| formula | case | functional | remark | energy to press the molecule through the layer, relative to the gas [eV] |
|---|---|---|---|---|
| H2 adsorbed on Mo(321) with an F precoverage of 10.8 nm⁻² | slab cell with a surface area of 1.11 nm² | optB88-vdW//rev-vdW-DF2 | a rough estimate, and no saddle | 0.48 |
| Ti(CH3CH(CH3)O)4 adsorbed on Si-terminated C54-TiSi2(111) precovered with 4.4 I per nm² | slab cell with a surface area of 1.82 nm² | r2SCAN+rVV10//rev-vdW-DF2 | a rough estimate, and no saddle; the path's top lies elsewhere | 0.95 |
| H2 adsorbed on Ru(10-15) precovered with 2.4 PhEt per nm² | 1.69 nm² cell, PhEt: ethylbenzene | rev-vdW-DF2 | a rough estimate, and no saddle | 0.37 |
| Mo((CH3)3CN)2(N(CH3)2)2 adsorbed on Si-terminated tetragonal MoSi2(112) precovered with 4.8 CH3 per nm² | slab cell with a surface area of 1.65 nm² | r2SCAN+rVV10//rev-vdW-DF2 | a rough estimate, and no saddle; the path's top lies elsewhere | 2.75 |
| TiCl4 on Al-terminated Al3Ti(110) with a preadsorbed CH3CH(CH2)CH3 density of 3.6 × 10¹⁴ cm⁻² | slab cell with a surface area of 1.4 nm² | r2SCAN+rVV10//rev-vdW-DF2 | a rough estimate, and no saddle | 0.43 |
| Zn(C2H5)2 adsorbed on Ir(111) precovered with 3.1 acac per nm² | 1.61 nm² cell, acac: acetylacetonate | optB88-vdW//rev-vdW-DF2 | the layer has a lower arrangement that the search missed; the search may have missed a lower arrangement of the layer; a rough estimate, and no saddle | 0.41 |
| Sc(acac)3 adsorbed on Al/Sc-terminated Al3Sc(111) precovered with 2.5 CH3CH(CH2)CH3 per nm² | 2.03 nm² cell, acac: acetylacetonate | r2SCAN+rVV10//rev-vdW-DF2 | a rough estimate, and no saddle | 0.09 |
| Al(CH3)2Cl adsorbed on Al-terminated RuAl(100) precovered with 2.5 (EtCp) per nm² | 1.61 nm² cell | r2SCAN+rVV10//rev-vdW-DF2 | the search may have missed a lower arrangement of the layer; a rough estimate, and no saddle | 0.07 |
| SiH3N(CH3)2/Si-terminated Mo3Si(110) with an I precoverage of 5.9 nm⁻² | slab cell with a surface area of 1.35 nm² | rev-vdW-DF2 | a rough estimate, and no saddle; the path's top lies elsewhere | 1.00 |
| Ti(N(CH3)2)2Cl2 adsorbed on Al-terminated γ-TiAl(110) precovered with 3.7 CH3CH(CH2)CH3 per nm² | slab cell with a surface area of 1.37 nm² | RPBE//rev-vdW-DF2 | may include a further rebuilding of the surface; a rough estimate, and no saddle; the path's top lies elsewhere | 5.23 |